First-principles data

[BEEF-vdW] monoclinic Bi₆O₃GeS₅ (Cm), dopants close together: calculated energy separation between the highest filled and lowest empty states = 0.102 eV